| Crystal | Space group | Functional | Aluminum electric field gradient (V_zz) [×10²¹ V/m²] | Al quadrupolar asymmetry parameter η_Q | Magnitude of the Al quadrupole coupling constant [MHz] | Highest nuclear quadrupole resonance frequency of aluminum [MHz] |
|---|---|---|---|---|---|---|
| MgAgAl | Imma | r2SCAN meta-GGA | -1.10 | 0.42 | 3.91 | 1.14 |